{"formula": "Ti2CrN3", "sg": "I4/mmm, No. 139", "xc": "MACE-MPA-0 (machine-learned potential)", "GH [GPa]": 124.0, "isotropic Young's modulus in the Voigt–Reuss–Hill (VRH) scheme [GPa]": 318.2, "C11 [GPa]": 449.8, "C12 [GPa]": 216.8, "C13 [GPa]": 110.7, "C33 [GPa]": 438.3}
{"formula": "VNbTaO6", "sg": "P42nm, No. 102", "case": "non-spin-polarized", "xc": "PBEsol", "near-Fermi-level density of states (DOS, window half-width ≈ 0.4 eV) [states/eV per atom]": 0.466, "energy difference E − EFM (reference initialized as FM) [meV per V atom]": 209.1}
{"formula": "In3TiSn2O6", "sg": "C2/m", "xc": "HSE06", "mean atomic volume [Å^3/atom]": 15}
{"formula": "Nb5TiC3N3", "sg": "P3m1, No. 156", "xc": "PBEsol", "mean atomic volume [Å^3/atom]": 11}
{"formula": "Ni3Au2Zn3", "sg": "P-4m2", "case": "+0.75% uniaxial strain along [001]", "xc": "revTPSS", "near-Fermi-level density of states (DOS, window half-width ≈ 0.2 eV) [states/eV per atom]": 0.380, "strain energy per atom [meV atom⁻¹]": 0.013, "uniaxial stress σ (positive in tension) [GPa]": 0.808}
{"formula": "Cu2GeSTe2", "sg": "Imm2", "case": "+2.25% shear strain between [100] and [010]", "xc": "PET-OMat-S (machine-learned potential)", "strain energy per atom [meV atom⁻¹]": 0.682, "σ_shear [GPa]": 0.370}
{"formula": "PtNi3", "sg": "I4/mmm, No. 139", "xc": "PBEsol", "K0 [GPa]": 240}
{"formula": "Ti3NbRu3Co", "sg": "P4mm, No. 99", "xc": "HSE06", "magnetic moment per atom [Bohr magnetons per atom]": 0.2}